RPBE on rescaled r2SCAN geometries (VASP) run on Al (Fm-3m), substitutional Au solute on the Al site at a coherent (111) twin boundary, relative to its site in the bulk (remark: not checked against measurements) finished: E_site at d = 0.0 Å from the fault center (hexagonal layer) = -0.019 eV, segregation energy in a cubic-stacked layer 2.3 Å from the fault centre = 0.050 eV
r2SCAN (VASP) run on Si (Fd-3m), interstitial Pd at the intrinsic stacking fault on (111), charge 0, relative to its lowest site in the bulk (remark: not checked against measurements) finished: site energy ΔE for 6-fold Si coordination, 0.1 Å from the central plane of the planar defect = -0.140 eV, site energy ΔE for 8-fold Si coordination, 1.6 Å from the central plane of the planar defect = 0.037 eV, site energy ΔE for 6-fold Si coordination, 1.6 Å from the central plane of the planar defect = 0.056 eV, site energy ΔE for 6-fold Si coordination, 2.7 Å from the central plane of the planar defect = -0.058 eV, site energy ΔE for 4-fold Si coordination, 11.4 Å from the central plane of the planar defect = 0.001 eV
r2SCAN (VASP) run on Ru (Fm-3m), substitutional Pt on the Ru site at the (111) intrinsic stacking fault, relative to its site in the bulk (remark: not checked against measurements) finished: E_site at d = 1.1 Å from the fault center (hexagonal layer) = 0.450 eV, segregation energy in a cubic-stacked layer 3.2 Å from the fault centre = 0.108 eV, segregation energy in a cubic-stacked layer 5.4 Å from the fault centre = -0.028 eV, segregation energy in a cubic-stacked layer 9.8 Å from the fault centre = -0.016 eV
r2SCAN (VASP) run on Ge (Fd-3m), substitutional Sb on the Ge site at the (111) intrinsic stacking fault, charge +1, relative to its site in the bulk (remark: not checked against measurements) finished: E_site at d = 0.4 Å from the fault center (hexagonal layer) = -0.068 eV, E_site at d = 2.9 Å from the fault center (hexagonal layer) = -0.044 eV, segregation energy in a cubic-stacked layer 3.7 Å from the fault centre = -0.022 eV, segregation energy in a cubic-stacked layer 10.3 Å from the fault centre = 0.000 eV
PBEsol on rescaled r2SCAN geometries (VASP) run on SiC (P63mc), substitutional Zr on the Si site at the (5,3) triple Shockley stacking fault on the (0001) plane, 4H polytype, Zhdanov numbers counted towards the Si face, charge 0, relative to its cubic site in the bulk (remark: not checked against measurements) finished: site energy at 0.9 Å from the fault center toward the anion face (cubic stacking) = 0.166 eV, site energy at 1.6 Å from the fault center toward the cation face (hexagonal stacking) = 0.219 eV, E_seg (cubic stacking, 4.1 Å from the fault midplane toward the cation face) = 0.013 eV
r2SCAN (VASP) run on GaP (F-43m), Sn on Ga's site at the intrinsic stacking fault on (111), charge +1, relative to its site in the bulk on the polar fault's lower-energy side (remark: not checked against measurements; uncertain by about 0.005 eV from the potential step across the fault) finished: site energy at 0.4 Å from the fault center toward the cation face (hexagonal stacking) = -0.035 eV, segregation energy E_seg (negative if favourable) in locally hexagonal stacking, 2.8 Å from the fault centre on the anion-face side = -0.022 eV, E_seg (cubic stacking, 3.6 Å from the fault midplane toward the cation face) = -0.013 eV, site energy at 5.9 Å from the fault center toward the anion face (cubic stacking) = -0.001 eV, E_seg (cubic stacking, 9.9 Å from the fault midplane toward the cation face) = 0.002 eV
PBEsol on rescaled r2SCAN geometries (VASP) run on InP (F-43m), substitutional Ge on the P site at the (111) intrinsic stacking fault, charge -1, relative to its site in the bulk on the polar fault's lower-energy side (remark: not checked against measurements; uncertain by about 0.005 eV from the potential step across the fault) finished: segregation energy E_seg (negative if favourable) in locally hexagonal stacking, 0.4 Å from the fault centre on the anion-face side = 0.029 eV, site energy at 3.0 Å from the fault center toward the cation face (hexagonal stacking) = 0.036 eV, site energy at 3.9 Å from the fault center toward the anion face (cubic stacking) = 0.009 eV
r2SCAN (VASP) run on GaAs (F-43m), Sn_As at the ESF on the (111) plane, charge -1, relative to its site in the bulk on the polar fault's lower-energy side (remark: not checked against measurements; uncertain by about 0.005 eV from the potential step across the fault) finished: E_seg (cubic stacking, 1.2 Å from the fault midplane toward the cation face) = 0.004 eV, segregation energy E_seg (negative if favourable) in locally hexagonal stacking, 2.0 Å from the fault centre on the anion-face side = -0.010 eV, site energy at 4.5 Å from the fault center toward the cation face (hexagonal stacking) = -0.009 eV, site energy at 5.3 Å from the fault center toward the anion face (cubic stacking) = -0.001 eV, site energy at 8.6 Å from the fault center toward the anion face (cubic stacking) = 0.000 eV
r2SCAN (VASP) run on ScAl3 (Pm-3m), substitutional Mo solute on the Sc site at a coherent (111) twin boundary, a mirror twin, relative to its site in the bulk (remark: not checked against measurements; the reference site may not be converged) finished: site energy ΔE for 12-fold Al coordination, 0.0 Å from the central plane of the planar defect = 0.023 eV, site energy ΔE for 12-fold Al coordination, 2.3 Å from the central plane of the planar defect = -0.107 eV, site energy ΔE for 12-fold Al coordination, 4.7 Å from the central plane of the planar defect = 0.073 eV
HSE06 on r2SCAN geometries (VASP) run on InAs (F-43m), substitutional Bi on the As site at the (111) intrinsic stacking fault, charge 0, relative to its site in the bulk (remark: not checked against measurements) finished: segregation energy E_seg (negative if favourable) in locally hexagonal stacking, 0.4 Å from the fault centre on the anion-face side = -0.005 eV, site energy at 3.1 Å from the fault center toward the cation face (hexagonal stacking) = -0.005 eV
r2SCAN (VASP) run on BAs (F-43m), substitutional Mg solute on the B site at a coherent (111) twin boundary, a rotation twin, charge -1, relative to its site in the bulk on the polar fault's lower-energy side (remark: not checked against measurements; uncertain by about 0.005 eV from the potential step across the fault) finished: segregation energy E_seg (negative if favourable) in locally hexagonal stacking, 1.1 Å from the fault centre on the anion-face side = -0.085 eV, E_seg (cubic stacking, 1.7 Å from the fault midplane toward the cation face) = -0.146 eV, site energy at 3.8 Å from the fault center toward the anion face (cubic stacking) = 0.072 eV, E_seg (cubic stacking, 4.5 Å from the fault midplane toward the cation face) = 0.014 eV, site energy at 6.6 Å from the fault center toward the anion face (cubic stacking) = 0.028 eV